{"compound": "FeGeIrO6", "space_group": "P-31c", "method": "HSE06", "theoretical energy gap [eV]": 0.71}
{"compound": "trigonal NaGaHfCl6", "space_group": "P-31c", "method": "r²SCAN+rVV10", "theoretical smallest direct gap [eV]": 3.20, "theoretical band gap with SOC [eV]": 2.88}
{"compound": "K2CoF4", "space_group": "C2/m", "method": "r²SCAN+U", "Bader partial charge averaged over K sites [e]": 0.89, "Bader partial charge averaged over Co sites [e]": 1.53, "Bader partial charge averaged over F sites [e]": -0.83}
{"compound": "orthorhombic K5MnCl8", "space_group": "Cmmm", "method": "r²SCAN+U+rVV10", "hole effective mass along the b axis [m0]": 25}
{"compound": "monoclinic MnCo", "space_group": "Cm", "method": "r2SCAN", "formation enthalpy [eV atom⁻¹]": -0.09}
{"compound": "monoclinic La2AgSn2", "space_group": "C2/m", "method": "r2SCAN", "5s orbital population per Sn atom (occupied states)": 1.4, "barycentre of the filled part of the Sn 5s band referenced to the Fermi energy [eV]": -7.56, "5p orbital population per Sn atom (occupied states)": 3.0, "barycentre of the filled part of the Sn 5p band referenced to the Fermi energy [eV]": -2.23}
{"compound": "orthorhombic CaRuZn", "space_group": "Imma", "system": "recoil-free γ-ray resonance absorption by ruthenium-99", "method": "r2SCAN", "Ru IS vs. Ru metal [mm/s]": -0.08, "eQV_zz(Ru) [mm/s]": 0.62, "EFG Vzz (Ru) [×10²¹ V/m²]": 8.04, "electric field gradient asymmetry η at the ruthenium nucleus": 0.27}
{"compound": "GdSI", "space_group": "Pmmn", "method": "HSE06", "theoretical smallest direct gap [eV]": 3.58, "theoretical band gap with SOC [eV]": 3.40}